Computed values

* LaYAl2O6 in Imm2: r2SCAN heat of formation -3.7 eV atom⁻¹
* WSi$_{2}$ in Fm$\bar{3}$m: PBEsol heat of formation 0.5 eV atom⁻¹; vs observed: WSi2 (I4/mmm): formation enthalpy -91.8 kJ/mol
* Zn$_{3}$P$_{2}$ in Pn$\bar{3}$m: PET-MAD-S 1.6 (machine-learned potential) heat of formation -0.1 eV atom⁻¹; vs observed: Zn3P2 (tetragonal, P42/nmc): formation enthalpy -159 kJ/mol (298 K)
* BaTi$_{2}$SnS$_{6}$ in P4/mmm: PBEsol heat of formation -1.2 eV atom⁻¹
* GaAl$_{6}$Sb$_{7}$ in I$\bar{4}$m2: PET-OMat-S (machine-learned potential) heat of formation -0.1 eV atom⁻¹
* MnZnTe$_{2}$ in R$\bar{3}$m: PBE heat of formation -0.2 eV atom⁻¹
* HgZnTe$_{2}$ in R$\bar{3}$m: PET-OMat-S (machine-learned potential) heat of formation -0.1 eV atom⁻¹
* SnSiO4 in F-43m: r²SCAN+D3(BJ)-ATM heat of formation -2.1 eV atom⁻¹
* In3GaSe3S in P3m1: PBE+D3(BJ) heat of formation -0.5 eV atom⁻¹
* MgLa2O4 in I4/mmm: MACE-MPA-0 (machine-learned potential) heat of formation -3.3 eV atom⁻¹
* Fe$_{3}$Sb in Pm$\bar{3}$m: PBE heat of formation 0.1 eV atom⁻¹
* Mg$_{3}$Zn$_{5}$O$_{8}$ in P3m1, P3m1 order with 12% unlike pairs: PBEsol heat of formation -1.9 eV atom⁻¹